With r2SCAN+rVV10, we obtain for C$_{20}$H$_{10}$F$_{6}$ (#15) an electron effective mass m* of 5.10 m_0.